According to PBEsol+DMFT, HfCrAl6 in P4/mmm has a largest lasting moment of a d shell in the paramagnet of 1.991 μB and a largest instantaneous moment of a d shell of 2.696 μB.
According to PBEsol+DMFT, niobium-site vanadium in Nb₂NiSi₂ in Immm, #71 (25% V) has a largest lasting moment of a d shell in the paramagnet of 0.203 μB and a largest instantaneous moment of a d shell of 1.906 μB.